Simulation summary

Calculations on a 7-micrometer layer of the 2H polytype of AlGaN<sub>2</sub> with 1 × 10¹⁶ dopant atoms/cm³ with VASP (PBE) yield a breakdown voltage of 1720 V, a peak field at breakdown of 3.18 MV/cm, a log10 of the tunnelling current at breakdown of -4.96 A/cm² and an electrons' drift velocity at breakdown of 0.984 10⁷ cm/s. With r²SCAN+rVV10, we obtain for the (001) surface of scheelite SrWO4 in I41/a an ionization energy of 7.49 eV.